Calculated properties

We ran HSE06 on ordered Sn0.25Si0.75 (Pmmn, #59) and found that its lowest optical phonon at the zone centre (negative if imaginary) is 76.20 cm⁻¹.
When NbCoCu4 (F-43m, #216) is calculated with HSE06, the formation energy is 0.30 eV per atom.
When CaGa3Al (I4mm, #107) (at 2 GPa) is calculated with HSE06, the theoretical band gap is 0.00 eV.
We ran SevenNet-l3i5 (machine-learned potential) on Cu2CdVS2Se2 (Fmm2) and found that its lowest optical phonon at the zone centre (negative if imaginary) is 46.70 cm⁻¹.